| crystal | case | theory | remark | result |
|---|---|---|---|---|
| H-covered Si(001)-2×1 with unrebonded SB steps | reaction SiCl4(g) + H* → SiCl3* + HCl(g) (exchange with a surface group; the two bonds swap partners) at a surface Si atom at a step's edge, 4.73 nm² cell | transition-state theory on r2SCAN+rVV10 | not checked against measurements | log10 of the rate of crossing the barrier in s⁻¹ (from the gas at 1 Torr, per free site, 400 °C) -15.2; log10 of the rate of crossing the barrier in s⁻¹ (from the gas at 1 Torr, per free site, 600 °C) -11.1; log10 of the rate of crossing the barrier in s⁻¹ (from the gas at 1 Torr, per free site, 800 °C) -8.5; log10 of the rate of crossing the barrier in s⁻¹ (from the gas at 1 Torr, per free site, 1000 °C) -6.7; log10 of the rate constant of crossing the barrier in s⁻¹ (from the adsorbed state, 400 °C) -6.3; log10 of the rate constant of crossing the barrier in s⁻¹ (from the adsorbed state, 600 °C) -2.0 |
| α-cristobalite SiO2(101) slab terminated by 4.9 single Si–OH groups per nm² of surface | etch step (*O)3Si(CF3) + HF(g) → (*O)3SiF + CHF3(g) (HF replacing CF3), cell area 1.63 nm² | transition-state theory on rev-vdW-DF2//r2SCAN+rVV10 | r2SCAN+rVV10 missed its lab check on barriers | log10 of the rate of crossing the barrier in s⁻¹ (from the gas at 1 Torr, per free site, 25 °C) -26.1; log10 of the rate of crossing the barrier in s⁻¹ (from the gas at 1 Torr, per free site, 250 °C) -13.7; log10 of the rate of crossing the barrier in s⁻¹ (from the gas at 1 Torr, per free site, 600 °C) -7.0; log10 of the rate constant of crossing the barrier in s⁻¹ (from the adsorbed state, 25 °C) -25.2; log10 of the rate constant of crossing the barrier in s⁻¹ (from the adsorbed state, 250 °C) -8.7; log10 of the rate constant of crossing the barrier in s⁻¹ (from the adsorbed state, 600 °C) 0.1 |